DFT results

Pt2 Sc1 Zn1 (Fm-3m) by r²SCAN -> net spin moment 0.00 μB/atom
Al2 As4 Zn1 (P2$_{1}$) by r²SCAN -> ρ 4.29 g/cm^3, cohesive energy (E$_{coh}$) 3.29 eV/atom
Ag3 Cs2 I7 (Pm) by r²SCAN+rVV10 -> ρ 5.05 g/cm^3, formation energy ΔE$_{cp}$ relative to the most competing phases 47 meV atom⁻¹, cohesive energy (E$_{coh}$) 2.48 eV/atom
CaHgO2 (R-3m) by an independent-particle absorption spectrum (r²SCAN+rVV10, shifted to HSE06's gap) -> high-frequency dielectric constant ε$_{∞}$ in the independent-particle approximation 4.06, constringence 23.3, polarization-dependent absorption edge shift 0.00 eV, calculated optical absorption edge minus bandgap 0.66 eV